With PBEsol+DMFT at 600 K with no U on the anions, paramagnetic, at long wavelengths, we obtain for monoclinic FeO in C2/c a long-wave refractive index by DMFT of 2.081. In experiments on FeO (Fm-3m), the refractive index is 2.32 (at 589 nm, approximate value).
Calculations on ferrocolumbite (FeNb2O6) with PBEsol+DMFT at 600 K with no U on the anions, paramagnetic, at long wavelengths yield a long-wave refractive index by DMFT of 2.489.
With PBEsol+DMFT at 600 K with no U on the anions, paramagnetic, at long wavelengths, we obtain for BaCo2(AsO4)2 in P-3 a long-wave refractive index by DMFT of 1.758.
Calculations on FePO4 in Imma (double counting: following, bands: pbesol, kelvin: 600, wavelength: 633) with PBEsol+DMFT at 600 K with no U on the anions, paramagnetic, at long wavelengths yield a long-wave refractive index by DMFT of 1.69. In experiments on FePO4 (heterosite, Pnma), the refractive index is 1.86 (at 589 nm, least principal value, natural mineral, may contain Mn).
With PBEsol+DMFT at 600 K with no U on the anions, paramagnetic, at long wavelengths, we obtain for monoclinic AlFeNa2O12Si4 in C2 a long-wave refractive index by DMFT of 1.72.
With r2SCAN+DMFT at 600 K with no U on the anions, paramagnetic, at long wavelengths, we obtain for Ni2Mn3O8 in C2/m a long-wave refractive index by DMFT of 2.458.
With r2SCAN+DMFT at 600 K with no U on the anions, paramagnetic, at long wavelengths, we obtain for TiTaO4 in I41md a long-wave refractive index by DMFT of 2.391.
Calculations on orthorhombic MgO5V2 in Cmcm with r2SCAN+DMFT at 600 K with no U on the anions, paramagnetic, at long wavelengths yield a long-wave refractive index by DMFT of 2.07.